{"formula": "TiSi2O6 in the amorphous state", "case": "one He atom, at one cell's bottleneck, in a ring of 1 Ti, 7 Si and 8 O atoms, centred 1.73 Å from the nearest atom of the undisturbed glass, closest contact He to O 2.40 Å", "xc": "transition-state theory on r²SCAN+rVV10", "remark": "not checked against measurements; a learned potential made the glass; uncertain by an order of magnitude or more; a real film may be far more permeable", "decimal logarithm of the permeability P (mol m⁻¹ s⁻¹ Pa⁻¹) of that simulation cell in the dilute-gas limit at 25 °C": -17.3, "decimal logarithm of the permeability P (mol m⁻¹ s⁻¹ Pa⁻¹) of that simulation cell in the dilute-gas limit at 200 °C": -15.8, "decimal logarithm of the permeability P (mol m⁻¹ s⁻¹ Pa⁻¹) of that simulation cell in the dilute-gas limit at 400 °C": -15.0, "decimal logarithm of the permeability P (mol m⁻¹ s⁻¹ Pa⁻¹) of that simulation cell in the dilute-gas limit at 900 °C": -14.1}
{"formula": "BSG dielectric containing four boron atoms per 15 silicon atoms (represented by Si30B8O72)", "case": "one CO2 molecule", "xc": "transition-state theory on rev-vdW-DF2 on r²SCAN+rVV10 geometries", "remark": "not checked against measurements; the glass is a bond-switching model; may hold only below about 10^4 Pa; uncertain by an order of magnitude or more; a real film may be far more permeable", "dilute-gas permeability at 25 °C (log10 of the value in mol/(m s Pa), median of 5 cells)": -31.0}